Computed values

DFT-r2SCAN predicts that Sc4SnAsTe2 (space group No. 10) (at the lattice parameters of Sc4GeAsTe2) has a θD^el of 342.0 K.

BEEF-vdW predicts that sodium hydrogen selenide (NaHSe) (space group No. 11) has a θD^el of 210.4 K.

DFT-PBEsol predicts that Pt3Rh2Al (space group No. 65) (at the lattice parameters of Pt3Cu2Al) has a θD^el of 300.1 K.

optPBE-vdW gives 1T-palladium diselenide a θD^el of 200.1 K.

DFT-PBEsol gives V3In (space group No. 123) a θD^el of 430.8 K.

DFT-r2SCAN gives Mg2Hg2SSe3 (space group No. 156) a θD^el of 186.8 K.

DFT-PBEsol gives ReNiSn (space group No. 216) (at the lattice parameters of MnNiSn) a θD^el of 281.8 K.

DFT-PBEsol gives ScAgSe2 (space group P3m1) a θD^el of 206.1 K.

PET-OMat-S (machine-learned potential) predicts that In3Al2N4As (space group No. 44) has a θD^el of 397.0 K.

DFT-PBEsol predicts that Ti3MoGa2 (space group No. 65) has a θD^el of 426.4 K.

vdW-DF2 predicts that NaO2Cl (space group No. 63) has a θD^el of 260.2 K.

rVV10 predicts that FeGe2C6P6 (space group No. 162) has a θD^el of 261.2 K.

DFT-r2SCAN gives Co5Al6 (space group No. 71) a θD^el of 648.1 K.

GFN1-xTB (tight binding) predicts that Ag2CaBr4 (space group C2/m) has a θD^el of 157.4 K.

PET-OMAD-S (machine-learned potential) gives GaAl4N5 (space group No. 44) a θD^el of 808.2 K.

DFT-r2SCAN gives Nb4Ru5Pt (space group No. 12) a θD^el of 393.1 K.

PET-OMat-S (machine-learned potential) gives In5P3As2 (space group No. 5) a θD^el of 269.1 K.

PET-MAD-S 1.6 (machine-learned potential) gives FrAgCu2S2 (space group No. 15) (chemically ordered, P-1) (remark: doubtful: it relaxed to a cell whose proportions differ from the given one's by over 8%) a θD^el of 123.2 K.

DFT-PBEsol predicts that MoTeSe (space group No. 31) has a θD^el of 381.9 K.

DFT-PBEsol gives EuMnAlIn2 (space group No. 123) a θD^el of 241.3 K.

DFT-PBEsol predicts that Co5RuAl6 (space group No. 65) has a θD^el of 646.7 K.

DFT-PBEsol predicts that YGa3Al2N6 (space group No. 21) has a θD^el of 541.8 K.

DFT-HSE06 predicts that MgCdTe2 (space group No. 123) has a θD^el of 236.6 K.

PET-OMAD-S (machine-learned potential) gives Sr2Pd2Ag (space group No. 127) a θD^el of 191.6 K.

PBEsol+U predicts that AuScO2 (space group No. 166) has a θD^el of 322.4 K.

DFT (LDA) gives MgSc2SiSe6 (space group No. 148) a θD^el of 293.8 K.

DFT-PBEsol gives CsKGe2H6 (space group No. 6) (at the lattice parameters of RbKGe2H6) a θD^el of 197.5 K.

DFT-PBEsol gives Sc6ZrSnO2 (space group No. 8) a θD^el of 381.1 K.

DFT-r2SCAN gives Pd2AgSn (space group No. 123) (at the lattice parameters of Pd2CuSn) a θD^el of 307.4 K.

DFT-PBEsol gives CaMgPH (space group No. 166) a θD^el of 526.6 K.

PET-OMat-S (machine-learned potential) predicts that TiRhCoTl (space group I-4m2) has a θD^el of 249.4 K.

DFT-PBEsol predicts that Ca2Cu2ZnO2S2 (space group No. 139) has a θD^el of 426.0 K.